Calculated properties

PBEsol predicts that K<sub>2</sub>YAsO<sub>4</sub> (#10) has a formation energy per atom of -2.02 eV atom⁻¹. OFR2 gives PdSiS<sub>2</sub>Se (#12) (remark: doubtful: it includes the strain energy of another functional's geometry) a formation energy per atom of -0.54 eV atom⁻¹. MACE-MPA-0 (machine-learned potential) gives Ni<sub>4</sub>AuIn (#12) a formation energy per atom of 0.01 eV atom⁻¹. PET-OMAD-S (machine-learned potential) predicts that MgZr<sub>4</sub>In<sub>5</sub> (#123) has a formation energy per atom of -0.33 eV atom⁻¹.